- Sn2Cu5S7 (C2): DFT-r2SCAN shortest distance from Cu to its first shell of neighbours 2.274 Å, longest distance from Cu to its first shell of neighbours 2.324 Å
- RuCuAl4 (C2/m): DFT-r2SCAN shortest distance from Cu to its first shell of neighbours 2.563 Å, longest distance from Cu to its first shell of neighbours 3.170 Å
- Au2CuSn4 (C2/m): DFT-r2SCAN shortest distance from Cu to its first shell of neighbours 2.679 Å, longest distance from Cu to its first shell of neighbours 2.722 Å
- Cu3Al5 (C2/m): DFT-r2SCAN shortest distance from Cu to its first shell of neighbours 2.565 Å, longest distance from Cu to its first shell of neighbours 2.803 Å
- Cu2Sn2Te3 (P21/c): DFT-PBEsol shortest distance from Cu to its first shell of neighbours 2.619 Å, longest distance from Cu to its first shell of neighbours 3.101 Å
- CuSn2Sb3 (Cm): DFT-r2SCAN shortest distance from Cu to its first shell of neighbours 2.532 Å, longest distance from Cu to its first shell of neighbours 2.569 Å
- In2Cu3SnSb3 (Cm): DFT-r2SCAN (remark: doubtful: the reference from which the result counts may be unsound) shortest distance from Cu to its first shell of neighbours 2.735 Å
- Cu4BeZnGe2Se6Te2 (Pm): DFT-r2SCAN shortest distance from Cu to its first shell of neighbours 2.393 Å, longest distance from Cu to its first shell of neighbours 2.535 Å
- monoclinic Cu2SiS3: DFT-HSE06 shortest distance from Cu to its first shell of neighbours 2.291 Å, longest distance from Cu to its first shell of neighbours 2.385 Å
- CuV3O8 (C2/m): DFT-r2SCAN (remark: doubtful) shortest distance from Cu to its first shell of neighbours 1.889 Å, longest distance from Cu to its first shell of neighbours 1.889 Å
- Cu4Al2InBS8 (C2): DFT-r2SCAN shortest distance from Cu to its first shell of neighbours 2.268 Å, longest distance from Cu to its first shell of neighbours 2.409 Å
- Ba2FeCu3Ga10 (Cm): DFT-r2SCAN shortest distance from Cu to its first shell of neighbours 2.349 Å, longest distance from Cu to its first shell of neighbours 2.619 Å
- Ba2La2Cu2Se3S3 (Pm): DFT-HSE06 shortest distance from Cu to its first shell of neighbours 2.340 Å, longest distance from Cu to its first shell of neighbours 2.871 Å
- AuPd2CuSn2 (P3m1), +1% uniaxial strain along [1-100], other dimensions held: DFT-r2SCAN (remark: doubtful: the cells may differ in a second way, such as a distortion that only some of them made, so their differences needn't come from the stated change) shortest distance from Cu to its first shell of neighbours 2.706 Å